DFT results

When an isolated [0001] wire in vacuum, 0.63 nm in diameter, of hexagonal Al3 Ir1 (#194) (16 atoms/cell, cell formula Al<sub>12</sub>Ir<sub>4</sub>, 300 K, I ∥ wire axis) is calculated with r2SCAN (remark: not checked against measurements; partly reconstructed from the ideal cut; another spin state competes), the ballistic electrical conductance for a chemical potential shift of -0.2 eV is 2.24 G₀, the ballistic electrical conductance for a chemical potential shift of -0.1 eV is 2.58 G₀, the ballistic electrical conductance for a chemical potential shift of +0.1 eV is 2.18 G₀ and the ballistic electrical conductance for a chemical potential shift of +0.2 eV is 1.68 G₀.
We ran PBEsol on rescaled r²SCAN geometries on an isolated [110] wire in vacuum, 0.79 nm in diameter, of cubic Os1 Si1 (#221) (16 atoms/cell, cell formula Os<sub>8</sub>Si<sub>8</sub>, 300 K, I ∥ wire axis) (remark: not checked against measurements) and found that its ballistic electrical conductance for a chemical potential shift of -0.2 eV is 7.62 G₀, its ballistic electrical conductance for a chemical potential shift of -0.1 eV is 6.67 G₀, its ballistic electrical conductance for a chemical potential shift of +0.1 eV is 5.71 G₀ and its ballistic electrical conductance for a chemical potential shift of +0.2 eV is 5.30 G₀.
When a free-standing 0.59 nm diameter [100] nanowire of OsAl (Pm-3m) (6 atoms per repeat, as Al3Os3, 300 K, current along the wire) is calculated with r2SCAN (remark: not checked against measurements; magnetic here, unlike the bulk, perhaps spuriously; its moments gain little, and may vanish with more k-points), the ballistic electrical conductance for a chemical potential shift of -0.2 eV is 4.77 G₀, the ballistic electrical conductance for a chemical potential shift of -0.1 eV is 3.50 G₀, the ballistic electrical conductance for a chemical potential shift of +0.1 eV is 3.92 G₀ and the ballistic electrical conductance for a chemical potential shift of +0.2 eV is 3.54 G₀.
We ran r2SCAN on an isolated [2-1-10] wire in vacuum, 0.83 nm in diameter, of hexagonal Si2 Ta1 (#180) (18 atoms/cell, cell formula Ta<sub>6</sub>Si<sub>12</sub>, 300 K, I ∥ wire axis) (remark: not checked against measurements; partly reconstructed from the ideal cut) and found that its ballistic Landauer conductance is 3.35 G₀, its Sharvin conductance per unit area is 0.478 ×10¹⁵ S/m², its conductance per unit cross section relative to bulk in the ballistic limit is 1.28 and its conductivity relative to bulk at the same constant relaxation time is 1.40.
We ran PBEsol on rescaled r²SCAN geometries on an isolated [0001] wire in vacuum, 1.07 nm in diameter, of hexagonal Ti (#194) (periodic cell of 24 atoms, current parallel to the wire, at 300 K) (remark: not checked against measurements; functionals differ widely on its moments) and found that its ballistic Landauer conductance is 7.75 G₀, its Sharvin conductance per unit area is 0.686 ×10¹⁵ S/m², its conductance per unit cross section relative to bulk in the ballistic limit is 0.928 and its conductivity relative to bulk at the same constant relaxation time is 0.839.
We ran RPBE on rescaled r²SCAN geometries on an isolated [100] wire in vacuum, 1.17 nm in diameter, of cubic Al2 Au1 (#225) (36 atoms/cell, cell formula Al<sub>24</sub>Au<sub>12</sub>, 300 K, I ∥ wire axis) (remark: not checked against measurements; partly reconstructed from the ideal cut) and found that its ballistic electrical conductance for a chemical potential shift of -0.2 eV is 7.97 G₀, its ballistic electrical conductance for a chemical potential shift of -0.1 eV is 8.28 G₀, its ballistic electrical conductance for a chemical potential shift of +0.1 eV is 6.97 G₀ and its ballistic electrical conductance for a chemical potential shift of +0.2 eV is 7.05 G₀.
When an isolated [100] wire in vacuum, 0.59 nm in diameter, of cubic Ni (#225) (periodic cell of 9 atoms, current parallel to the wire, at 300 K) is calculated with r²SCAN on rescaled PBEsol geometries (remark: not checked against measurements), the ballistic electrical conductance for a chemical potential shift of -0.2 eV is 3.16 G₀, the ballistic electrical conductance for a chemical potential shift of -0.1 eV is 3.88 G₀, the ballistic electrical conductance for a chemical potential shift of +0.1 eV is 5.66 G₀ and the ballistic electrical conductance for a chemical potential shift of +0.2 eV is 6.44 G₀.
When an isolated [111] wire in vacuum, 0.43 nm in diameter, of cubic Hf1 N1 (#225) (10 atoms/cell, cell formula Hf<sub>5</sub>N<sub>5</sub>, 300 K, I ∥ wire axis) is calculated with PBEsol on rescaled r²SCAN geometries (remark: not checked against measurements; gapped, so only thermal carriers conduct and the value is very unsure), the ballistic Landauer conductance is 0.0084 G₀, the Sharvin conductance per unit area is 0.0045 ×10¹⁵ S/m², the conductance per unit cross section relative to bulk in the ballistic limit is 0.0037 and the conductivity relative to bulk at the same constant relaxation time is 0.0002.